Computed values

a-InGaO (In:Ga = 2:1), O atom (neighbours Ga at 1.84 Å (which has 4 O), In at 2.19 Å (5 O), In at 2.44 Å (5 O), In at 2.44 Å (6 O); 2.33 Å from the defect) at an O vacancy (charge 0; the missing O was bonded to 2 In and 2 Ga; nearest metals Ga at 1.6 Å, In at 2.1 Å, Ga at 2.2 Å, In at 2.4 Å and Ga at 3.4 Å), broadening of 1 eV, energy axis shifted so the ZnO peak matches experiment / r²SCAN with half a core hole (remark: such values missed their lab check; a learned potential made the glass; the structure isn't a minimum in HSE06) / oxygen K-edge XAS onset (0.25 Mb cross-section threshold) 530.92 eV / centroid energy of the O K-edge absorption spectrum between 528 and 548 eV 538.32 eV / X-ray absorption peak energy Ep (O K edge, 1st of 3 peaks) 533.0 eV / photon energy of O K-edge absorption peak 2 of 3 537.6 eV / energy of the 3rd of 3 peaks in the O K-edge XAS spectrum 545.2 eV
MgZn3Se4 (P-43m), interstitial Ar, an ordered alloy, in the growth that favours it most, with chemical potentials relative to the elements of 0 eV for Ar / r²SCAN with HSE06 band edges (remark: a lower state may be missing; not checked against measurements) / defect formation energy at the valence band maximum (q = +1) 2.91 eV / defect formation energy at the valence band maximum (q = 0) 3.45 eV / defect formation energy at the valence band maximum (q = -1) 6.59 eV / defect formation energy at the valence band maximum (q = -2) 9.53 eV / defect formation enthalpy with the Fermi energy at midgap 3.45 eV
hexagonal La₂O₃, pair made of strontium at the lanthanum position and yttrium at the lanthanum position, charge 0, spin 1/2, about C1 symmetry, nucleus: O with 1 Y at 2.42 Å, 1 O at 2.49 Å, 3 La at 2.66 to 2.93 Å and 1 Sr at 2.72 Å, with the most spin / DD-PBE0 on HSE06 geometries (remark: a lower, rearranged state exists) / ¹⁷O hyperfine coupling (Axx + Ayy + Azz)/3 -45.4 MHz / anisotropic ¹⁷O hyperfine coupling constant b (A∥ = a + 2b) -88.4 MHz / CQ(¹⁷O) -10.6 MHz / Voronoi spin population of the atom 0.593 electrons
amorphous In-Ga-Zn oxide (In:Ga:Zn = 3:2:1), Ga atom (with a share of the trapped electrons; neighbours O at 1.88, 1.91 and 1.98 Å; nearest metal In at 2.63 Å; 1.59 Å from the defect) at an O vacancy holding one H (charge -1; as H on metal; the missing O was bonded to 2 In, 1 Ga and 1 Zn; nearest metals Ga at 1.6 Å, In at 2.1 Å, In at 2.2 Å, Zn at 2.9 Å and Zn at 3.0 Å) / HSE06 ΔSCF on r²SCAN geometries (remark: not checked against measurements; a learned potential made the glass; it may ionize in a larger cell; metals trap two of the electrons, and in HSE06 such forms are almost never as stable as charge +1; without the cell's charged background, about 0.2 eV higher per unit of positive charge) / Ga 2p core-level binding energy shift relative to the Ga average in the defect-free film -0.77 eV
the reaction Al(dmap)(CH3)* → Al(dmap)* + CH3* on Al-terminated NiAl(100), dmap: 1-dimethylamino-2-propoxide / rev-vdW-DF2 (remark: this method puts whole depositions too far uphill) / ΔE_rxn (species adsorbed separately) -0.41 eV
gaseous BMe2(NHMe), name: dimethyl(methylamino)borane / binary-encounter-Bethe (BEB) theory on G0W0 levels//ωB97X-D3(BJ) (remark: not checked against measurements) / total electron ionization cross section at 10 eV 0.0166 Å² / total electron ionization cross section at 12 eV 0.370 Å² / total electron ionization cross section at 15 eV 1.63 Å² / total electron ionization cross section at 20 eV 4.90 Å² / total electron ionization cross section at 30 eV 9.60 Å² / total electron ionization cross section at 50 eV 13.4 Å²
tetragonal SrTiO3 (I4/mcm), Os on Ti's site, net spin 2 μB at charge +2 and 3 μB at charge +1 / HSE06 + one-dimensional multiphonon theory (remark: the carrier changes its orbital on the way; depends on the cell's size; may include a distortion of the host itself; other routes probably dominate; such values missed their lab check badly, and real capture can be far faster) / electron capture cross-section σn at 300 K via direct multiphonon emission, defect charge q = +2 before capture 1.1e-18 cm² / electron capture cross-section σn at 150 K via direct multiphonon emission, defect charge q = +2 before capture 6.5e-19 cm² / electron capture cross-section σn at 450 K via direct multiphonon emission, defect charge q = +2 before capture 2.8e-18 cm² / direct multiphonon electron capture coefficient at 300 K for the defect in charge state +2 1.3e-11 cm³/s / Ea of the electron capture cross section around 300 K, defect initially in charge state +2 0.05 eV
4H-SiC, pair made of magnesium at the silicon position and phosphorus at the carbon position, 4H polytype, charge +2, C3v symmetry, atom: the defect's Mg, with 4 C and 1 P as neighbours / RPBE at r²SCAN's lattice (remark: the ground state's spin is unsure) / highest single-atom vibrational wavenumber with all other atoms frozen 388 cm⁻¹